Formula; Symmetry; Case; Method; Energy difference ΔE with respect to the unstrained lattice [meV/atom]; Mean in-plane stress σ∥ (positive = tensile) [GPa]
orthorhombic Al1 B2 Ga1 P4; Amm2; -1% biaxial strain in the (001) plane; vdW-DF2; 2.158; -2.040